DFT results

| crystal | symmetry | system | method | remark | result |
|---|---|---|---|---|---|
| BeCl4Cu2 | I-42m | - | PBEsol+U | - | average volume per atom 20 Å³/atom |
| Hg3Zn2Te5 | Cm | Se substituting for Te (site 4 of 5), 1 in 15 | HSE06 hybrid DFT | - | computed widest gap in the density of states around EF 0.516 eV; computed energy separation between the highest filled and lowest empty states 0.516 eV |
| IrRbTe2(11-20) surface | R-3m | t_film = 10.3 Å | DFT (PBEsol) | - | surface energy per unit area 0.6 J/m^2 |
| SiZnZr2(010) surface | Amm2 | t_film = 7.6 Å | vdW-DF3-opt2 | doubtful: it includes the strain energy of another functional's geometry | surface energy per unit area 2.3 J/m^2 |
| Ag14MnAu | P-1 | - | DFT (PBEsol) | - | average volume per atom 17 Å³/atom |
| C2N3Nb2Ta3 | P3m1 | Hf substituting for Ta (site 1 of 3), sublattice concentration 1/12 | r2SCAN meta-GGA | - | N(E) within ~0.4 eV of EF 0.448 states/eV per atom |
| MgHg4Se3STe | C2221 | - | r2SCAN meta-GGA | - | formation energy referenced to the I-4m2 phases of MgHg4S4Te and MgHg4Se4Te -10.06 meV/atom |
| HSe2Y | - | neutral Se vacancy (4-fold site) in a sheet, 32-atom cell, μi = μi(pure element) | DFT-LDA | doubtful: it includes the strain energy of another functional's geometry | energy of formation 4.6 eV |
| wurtzite OZn | - | Pt substituting for Zn, sublattice concentration 1/18 | r2SCAN meta-GGA | - | ΔE_sub 5.3 eV |
| ordered ScTe0.5Se0.5 | R3m | P substituting for Te, sublattice concentration 1/7 | DFT (PBEsol) | - | N(E) within ~0.4 eV of EF 0.392 states/eV per atom |
| As3CdCsMg3 | Pmm2 | neutral Cs vacancy, 32-atom simulation cell | r2SCAN meta-GGA | - | average outward movement of the atoms coordinating the defect site -0.023 Å; maximum host-atom displacement Δr_max 0.229 Å |
| Zr2AlSi2 | C2/c | (010) surface, 10.4 Å film | rMS-RPBEl | - | computed band-gap energy 0.0 eV |